formula; symmetry; case; method; result
wurtzite ZnS; P6₃mc; (101̄0)-plane biaxial strain: -1%; PBEsol; "total energy per atom referenced to zero strain 2.114 meV per atom; mean in-plane stress (negative in compression) -1.425 GPa"
CuLa₂O₂; I4/mmm; -; HSE06; "elastic stiffness constant C33 94.02 GPa; elastic stiffness constant C44 4.39 GPa; isotropic Poisson ratio (VRH) 0.353"
Cd2VO4; C2/m; -; PBEsol; calculated energy band gap 0.00 eV
FeNiZn2; P4/mmm; -; vdW-DF; magnetic moment 0.58 μB/atom
ordered ZrPtSe₃.₅Te₀.₅; P3m1; uniaxial strain ε = +1.5% along [11̄00]; r²SCAN+D3(BJ); "length of lattice vector a 3.829 Å; lattice parameter c 22.94 Å; D_calc 7.210 g/cm^3; mean nearest-neighbour distance 2.622 Å; d_min(Zr–first shell) 2.689 Å; longest Zr–neighbour distance in the first coordination sphere 2.712 Å"
Zn₂Sr₃P₄; C2/m; -; PBEsol; "GH 38.68 GPa; Hill-averaged Young's modulus 95.31 GPa; isotropic Poisson ratio (VRH) 0.232; longitudinal wave velocity of the polycrystalline aggregate 5.066 km/s; polycrystalline shear wave velocity 2.992 km/s; θD^el 351.7 K"
VHfS₂Se₂; C2/m; -; r2SCAN; "DOS within ~0.2 eV of EF 0.324 states/eV per atom; spin polarization near the Fermi level 72.56 %; largest local magnetic moment (spin contribution) 1.344 μ_B"
Ga₂InN₂Sb; Imm2; -; PBEsol; calculated energy band gap 0.00 eV